Compound & Space group & System & Theory & Hole mass (harmonic mean over directions) [m_e] \\
\hline
boron monoselenide & P-3m1 & atomically thin sheet, 1 monolayer & rVV10 & 4.010 \\
Sc$_3$InGa$_4$O$_{12}$ & C2/m & - & r2SCAN+D3(BJ) & 1.591 \\